Computed values

the gas-phase dissociation MoO(acac) → MoO + acac (acac: acetylacetonato) was studied in r2SCAN-D4//ωB97X-D3(BJ) (remark: not checked against measurements; a ground state's spin is unsure), where its bond dissociation energy at 0 K equals 5.02 eV.
bond scission in a free TaCl3(OH) molecule to form TaCl3 and OH was studied in r2SCAN-D4//ωB97X-D3(BJ) (remark: not checked against measurements; a ground state's spin is unsure), where its bond dissociation energy at 0 K equals 4.88 eV.
Within ωB97M-V//ωB97X-D3(BJ), the gas-phase dissociation RuCpCl(CO)2 → RuCpCl(CO) + CO (remark: not checked against measurements) is found to have a bond dissociation energy at 0 K of 1.45 eV.
Within B2GP-PLYP-D3(BJ)//ωB97X-D3(BJ), bond scission in a free IrCl(CO)2 molecule to form IrCl(CO) and CO (remark: not checked against measurements; includes a large, rough spin-orbit shift) is found to have a bond dissociation energy at 0 K of 2.82 eV.
bond scission in a free Ta(SH)2 molecule to form Ta(SH) and SH was studied in PBE0-D3(BJ)//ωB97X-D3(BJ) (remark: not checked against measurements; a ground state's spin is unsure), where its bond dissociation energy at 0 K equals 3.99 eV.
Within B2GP-PLYP-D3(BJ)//ωB97X-D3(BJ), gas-phase GeFBr3 fragmenting into GeFBr2 and atomic bromine (remark: not checked against measurements) is found to have a bond dissociation energy at 0 K of 3.17 eV.
Within r2SCAN-D4//ωB97X-D3(BJ), the gas-phase dissociation InCl(OEt) → InCl + OEt (remark: not checked against measurements; a structure keeps a stray imaginary mode) is found to have a bond dissociation energy at 0 K of 1.08 eV.
the gas-phase dissociation AlMe3(OMe2) → AlMe3 + Me2O was studied in PBE0-D3(BJ)//ωB97X-D3(BJ) (remark: not checked against measurements), where its bond dissociation energy at 0 K equals 0.79 eV.
the gas-phase dissociation ScEtCl2 → ScEtCl + Cl was studied in ωB97M-V//ωB97X-D3(BJ) (remark: not checked against measurements), where its bond dissociation energy at 0 K equals 5.38 eV.
bond scission in a free GaF3(C2H4) molecule to form GaF3 and C2H4 was studied in PBE0-D3(BJ)//ωB97X-D3(BJ) (remark: not checked against measurements), where its bond dissociation energy at 0 K equals 0.72 eV.
the gas-phase dissociation disilazane → SiH3NH + SiH3 was studied in PBE0-D3(BJ)//ωB97X-D3(BJ) (remark: not checked against measurements), where its bond dissociation energy at 0 K equals 4.43 eV.
the separation of gas-phase In(OAc) into neutral In and OAc fragments was studied in B2GP-PLYP-D3(BJ)//ωB97X-D3(BJ) (remark: not checked against measurements), where its bond dissociation energy at 0 K equals 4.39 eV.
bond scission in a free Fe(C4H6)(CO) molecule to form Fe(C4H6) and CO (ligand: butadiene) was studied in ωB97M-V//ωB97X-D3(BJ) (remark: not checked against measurements; spin-contaminated), where its bond dissociation energy at 0 K equals 1.49 eV.
the gas-phase dissociation YH(OMe)2 → Y(OMe)2 + H was studied in CCSD(T)//ωB97X-D3(BJ) (remark: not checked against measurements), where its bond dissociation energy at 0 K equals 2.93 eV.
Within PBE0-D3(BJ)//ωB97X-D3(BJ), the gas-phase dissociation Hf(MeCp)Me(OMe) → HfMe(OMe) + MeCp (remark: not checked against measurements) is found to have a bond dissociation energy at 0 K of 4.47 eV.
Within ωB97M-V//ωB97X-D3(BJ), gas-phase CHF2CF2 fragmenting into C2F4 and atomic hydrogen (parent molecule: 1,1,2,2-tetrafluoroethyl radical) (remark: not checked against measurements) is found to have a bond dissociation energy at 0 K of 2.08 eV.
bond scission in a free Sn(OH)2 molecule to form Sn(OH) and OH was studied in ωB97M-V//ωB97X-D3(BJ) (remark: not checked against measurements), where its bond dissociation energy at 0 K equals 4.08 eV.
bond scission in a free InCl3(OH2) molecule to form InCl3 and H2O was studied in ωB97M-V//ωB97X-D3(BJ) (remark: not checked against measurements), where its bond dissociation energy at 0 K equals 0.81 eV.
Within r2SCAN-D4//ωB97X-D3(BJ), the gas-phase dissociation AsCl3 → AsCl2 + Cl (remark: not checked against measurements) is found to have a bond dissociation energy at 0 K of 3.17 eV.
Within CCSD(T)//ωB97X-D3(BJ), the reaction SBr(g) → S(g) + Br(g) (remark: not checked against measurements) is found to have a bond dissociation energy at 0 K of 2.39 eV.
gas-phase SiBr2I fragmenting into SiBrI and atomic bromine was studied in r2SCAN-D4//ωB97X-D3(BJ) (remark: not checked against measurements), where its bond dissociation energy at 0 K equals 2.52 eV.
the gas-phase dissociation MoCp2H → MoCpH + Cp was studied in r2SCAN-D4//ωB97X-D3(BJ) (remark: not checked against measurements; a ground state's spin is unsure), where its bond dissociation energy at 0 K equals 4.82 eV.
gas-phase SiFClBrI fragmenting into SiFClI and atomic bromine was studied in B2GP-PLYP-D3(BJ)//ωB97X-D3(BJ) (remark: not checked against measurements), where its bond dissociation energy at 0 K equals 3.86 eV.
Within B2GP-PLYP-D3(BJ)//ωB97X-D3(BJ), the gas-phase dissociation MgCpH → MgH + Cp (remark: not checked against measurements) is found to have a bond dissociation energy at 0 K of 3.69 eV.